monoanion [MoO₂(HPO₄)(OH)(H₂O)₂]⁻ in water solution, distorted octahedral, singlet, ligand bound by 1 phosphoryl O, protonated at phosphoryl O; ligand, in any protonation state: phosphate by B3LYP-D4/C-PCM with no outer waters -> bond length from Mo to the ligand's phosphoryl O 1.965 Å, bond length from Mo to oxo 1.705 Å, bond length from Mo to hydroxide 1.920 Å, shortest bond length from Mo to water 2.358 Å, longest bond length from Mo to water 2.378 Å